ordered KTa0.75Nb0.25O3 (Im-3m), +1% biaxial strain in the (111) plane / HSE06 / theoretical E_g^dir 3.279 eV / energy difference ΔE with respect to the unstrained lattice 2.810 meV atom⁻¹ / ⟨σ_∥⟩ (tension positive) 3.778 GPa
LaCuCoP2 (I-4m2) / mBEEF (remark: doubtful: it relaxed to a cell whose proportions differ from the given one's by over 8%) / volume per atom 16.2 Å³ per atom